Simulation summary

| Formula | Symmetry | System | Method | Remark | Result |
|---|---|---|---|---|---|
| bare anatase TiO2(101) | - | surface O atom (bonded to Ti, and to Mo of the adsorbate; 0.3 Å above the adsorbate-free surface's top heavy atom) beside reacted MoF6 (split into F5Mo (on O and Ti) and F (on Ti)), coverage 0.86 per nm² | HSE06 ΔSCF on r²SCAN+rVV10 geometries | its lab check passed, but had no case like this; other products may be lower; less sure, as electrons probably drifted into a level that the hole pulls down | binding energy Eb of the oxygen 1s level with respect to the vacuum level of the surface without adsorbates (calibrated to one measured line) 537.62 eV; oxygen 1s core-electron binding energy shift (ΔCEBE) from the same level in the substrate 1.98 eV |
| polar orthorhombic (Pca21) HfO2 with Zr on 25% of the cation sites, with the dopants filling adjacent cation planes in turn, normal to the polar phase's b axis | - | stress-free, Hf24Zr8O64 cell | r²SCAN+rVV10 | - | Born effective charge Z* of Zr (average) 5.29 e; Born effective charge Z* of Hf (average) 5.23 e; Born effective charge Z* of O (average) -2.62 e |
| gas-phase reaction MoOF4 + B(OH)(OSiH3)2 → Mo(OB(OSiH3)2)(OH)F4 | - | second reactant: a molecular model of boron's hydroxyl; surface modeled: silica | r²SCAN-D4//ωB97X-D3(BJ) | not checked against measurements | ΔrH(298 K) 10.6 kJ mol⁻¹ |
| gas-phase dissociative electron attachment e⁻ + IrCp(CO)(PF3) → IrCp(CO) + PF3⁻ | - | - | ωB97M-V//ωB97X-D3(BJ) | not checked against measurements; a ground state's spin is unsure | thermochemical reaction threshold ΔE(0 K) 3.28 eV |
| reaction SiH₂F(a) → SiHF(a) + H(a) on IrSi(011), Si termination, b < a < c axis convention | - | - | rev-vdW-DF2 | this method missed its lab check; no saddle, as the path falls straight to the products | maximum energy along the proposed reaction path, relative to the adsorbed reactant 0.33 eV |
| the reaction P(CH3)2* → PCH3* + CH3* on Cu(111) | - | - | harmonic transition-state theory on r²SCAN+rVV10//rev-vdW-DF2 | the same calculation in rev-vdW-DF2 missed its lab check on barriers | log10 of the forward rate constant in s⁻¹ at 200 °C -0.4; log10 of the forward rate constant in s⁻¹ at 300 °C 1.9; log10 of the forward rate constant in s⁻¹ at 400 °C 3.5; log10 of the reverse reaction rate per site in s⁻¹ at unit coverages and 300 °C 4.6 |
| α-Al2O3 | R-3c | interstitial Au | r²SCAN | this charge state isn't settled | distance between Au and its nearest neighbor O in the -3 charge state 2.23 Å |
| alpha-quartz SiO₂ | P3₂21, no. 154 | interstitial Fe, total magnetization (μB): 4 for q = 0, 3 for q = -1 | DD-r²SCAN | such values missed their lab check | vertical PL energy, conduction band electron captured by the defect at q = 0 0.56 eV; Franck-Condon photoionization energy for electron release from charge -1 3.14 eV; vertical optical emission energy, defect to valence band, charge -1 before capture 7.44 eV; vertical absorption energy for exciting a valence band electron to the defect at charge 0 10.02 eV |